formula & symmetry & method & remark & net spin moment [μB/atom] \\
\hline
NiGeO3 & R-3 & r2SCAN meta-GGA & - & 0.00 \\
AlSiSe & R-3m & r2SCAN+D4 & - & 0.00 \\
La2SiO5 & P21/c & r2SCAN0 & - & 0.00 \\
ordered BeTe0.75Se0.25 & P-43m & r2SCAN+rVV10 & - & 0.00 \\
PbTi2O5 & C2 & r2SCAN meta-GGA & - & 0.00 \\
Na3Cd2Cl7 & Cmc21 & r2SCAN meta-GGA & - & 0.00 \\
Ca2YSe3 & P-3m1 & r2SCAN meta-GGA & - & 0.00 \\
Fe4(P4O13)(PO4)(P2O7) & P-1 & r2SCAN+U & the magnetic order is undecided & 0.14 \\